Calculated properties

Si(100)-(2×1), with one Cl on each dimer atom, after replacing 1.7 Cl per nm² by F, 1.18 nm² cell by HSE06//r2SCAN+rVV10 (remark: r2SCAN+rVV10 missed its lab check on level shifts) → modification-induced vacuum level shift, measured against the potential deep inside the slab 0.12 eV
aminated monoclinic HfO2(001), with 3.8 bridging NH2 and 3.8 bridging OH per nm², after adsorbing 3.8 HCl per nm², 1.05 nm² cell by RPBE//r2SCAN+rVV10 (remark: a rebuilt layer, which a real surface needn't reach; the starting surface has a lower form) → modification-induced vacuum level shift, measured against the potential deep inside the slab -0.02 eV
AlN(10-10), with one OH on each top Al and one H on each top N, after adsorbing 4.3 HF per nm², 0.93 nm² cell by RPBE//r2SCAN+rVV10 (remark: a rebuilt layer, which a real surface needn't reach; the starting surface has a lower form) → modification-induced vacuum level shift, measured against the potential deep inside the slab -1.25 eV